First-principles data

CCSD(T)//ωB97X-D3(BJ) gives W(O)H⁺ formation from gas-phase W(O)H2 (e⁻ + W(O)H2 → W(O)H⁺ + H + 2e⁻) (remark: not checked against measurements; some of this molecule's thresholds have a large triples correction) a minimum energy thermochemically required for the reaction at 0 K of 11.12 eV.